DFT results

[r²SCAN+rVV10] Zn3WN4 (Pmn21): formation energy from the elements = -0.45 eV/atom
[r²SCAN+rVV10] Ac2IrMg (Fm-3m, No. 225): total magnetic moment per atom = 0.00 μ_B/atom
[r²SCAN+rVV10] PdSnTe3 (Pnma, No. 62): ρ = 7.28 g/cm3, energy above the lowest-energy combination of other phases = 66 meV per atom, cohesion energy = 3.34 eV/atom, density of states at the Fermi level = 0.37 per eV per atom
[RPBE] IrPd2Sb3 (Pnma, No. 62), slab: large (remark: +0.00 eV on another face): RPBE-calculated sulfur adsorption energy ΔE_S* = -0.26 eV
[r2SCAN] ilmenite O3SnTi: ρ = 4.43 g/cm3, energy above the lowest-energy combination of other phases = 11 meV per atom, cohesion energy = 5.84 eV/atom
[r2SCAN] scandium tungstate (P213, No. 198): modulus of elasticity in shear = 25 GPa, E = 63 GPa
[r2SCAN] Ba(O2)2 (P42/mnm): ρ = 4.00 g/cm3, energy above the lowest-energy combination of other phases = 93 meV per atom, cohesion energy = 3.85 eV/atom
[r2SCAN] Lu4Ta12O35Se (Cm): formation energy from the elements = -3.19 eV/atom
[HSE06] S6SbScSi2 (R3, No. 146): calculated minimum direct band gap = 2.59 eV, calculated band gap with SOC = 2.18 eV
[r2SCAN] Ba3O10Ta3 (Cmmm, No. 65): total magnetic moment per atom = 0.00 μ_B/atom
[G0W0@r²SCAN (with r²SCAN's spin-orbit coupling added)] Be4CdTe5 (I-4m2, No. 119): calculated spin-orbit-corrected G0W0 minimum direct gap = 2.66 eV, calculated offset of the smallest direct gap above the band gap in G0W0 with SOC = 0.00 eV
[r²SCAN+U] rock-salt manganese monoxide (Fm-3m, No. 225): maximum local moment m_max = 4.25 Bohr magnetons, J_s = 0.00 T, energy of the lowest non-ferromagnetic order relative to the ferromagnetic state = -71 meV per magnetic atom; vs measured: ordered moment 4.7 μB (rock-salt, for Mn)
[the study of doping limits (r²SCAN+rVV10, against HSE06's band edges)] ZnTiN2 (P21): p-type doping limit relative to the valence band maximum = 1.16 eV, n-type Fermi-level pinning position below the conduction band edge = 0.78 eV, doping limit (lesser of n-type and p-type) = 0.78 eV
[r2SCAN] AlSbTeZn (Pmn21, No. 31): calculated bandgap energy = 1.81 eV
[the study of a defect (r²SCAN, against HSE06's band edges)] CuS2Sc (P3m1, No. 156), H_{i}: defect formation energy for a midgap Fermi level, minimized over the allowed atomic chemical potentials = 1.94 eV
[PET-MAD corrected by r²SCAN, by classical dynamics] Cu2O13W4 (Cc, No. 9), element: Cu, temperature: 600, vacancies: 0 (remark: from simulated cells that differ widely): log₁₀ of the MD-simulated 600 K Cu self-diffusivity D* (defect-free lattice, DFT-corrected machine-learning potential, may be an upper limit) = -6.25 cm²/s, log₁₀ Cu-ion conductivity (or upper bound) of the defect-free crystal at 600 K from MD with a DFT-corrected potential = -1.64 S/cm
[r2SCAN] Sc3Hf2N5 (C2/m): bulk modulus K = 239 GPa
[r²SCAN+rVV10] DyNaO2 (Fd-3m, No. 227): vertical energy gap from the conduction band edge to the next band up = 0.00 eV, minimum splitting between the top two valence bands near the VBM = 0.00 eV, smallest principal effective mass of holes = 4.73 m0, hole effective mass in the heaviest direction = 4.73 m0, splitting between the spin-up and spin-down valence band maxima = 0.00 eV, splitting between the top two valence bands at the VBM = 0.00 eV
[r²SCAN+rVV10] RbSe6TaW2 (P-62m, No. 189): ρ = 7.07 g/cm3, energy above the lowest-energy combination of other phases = -11 meV per atom, cohesion energy = 5.09 eV/atom
[r2SCAN] UV30C30H (R-3, No. 148): total magnetic moment per atom = 0.00 μ_B/atom
[r²SCAN, from the Fermi surface] AlMoSi (Fdd2, No. 43): directionally averaged Drude plasma energy = 2.17 eV
[r²SCAN+rVV10] MgTe2Tl2 (Ibam, No. 72): formation energy from the elements = -0.57 eV/atom
[r2SCAN] rock-salt chromium mononitride(211) (Fm-3m, No. 225): surface energy γ = 3.12 J/m^2
[r²SCAN+rVV10] BiLiSr4Te3(102) (Pnma, No. 62): ionisation energy = 3.87 eV
[r2SCAN] O5Ru2(20-1) (C2/c, No. 15): workfunction = 6.49 eV
[r2SCAN] La5Th3Ge6 (Amm2), (001) surface: surface energy γ = 0.86 J/m^2
[r²SCAN+U] beta′-MoO3 (P21/c): total magnetic moment per atom = 0.00 μ_B/atom
[HSE06] AlBa3FHNO3 (Pnma, No. 62): calculated minimum direct band gap = 4.78 eV
[r2SCAN] In8Ge6O20(BO4)(PO4) (P1): total magnetic moment per atom = 0.00 μ_B/atom
[r²SCAN+rVV10, with faces that a learned potential relaxed and DFT didn't] AsInSe3 (R-3, No. 148): 5 nm particle formation energy from slabs optimized with a machine learning potential rather than DFT = -0.259 eV/atom
[r2SCAN] Y7Pd3 (P63mc), (30-31) surface: surface energy γ = 1.09 J/m^2
[r²SCAN+rVV10] CsMgPrTe3 (Cmcm, No. 63): electron density-of-states effective mass = 0.76 m0, hole density-of-states effective mass = 1.11 m0, minimum energy separation to the next conduction band for states near the CBM = 0.18 eV, lightest principal electron mass = 0.27 m0, effective electron mass m_n* in the direction of largest mass = 1.44 m0, energy of the lowest opposite-spin conduction state above the conduction band minimum = 0.00 eV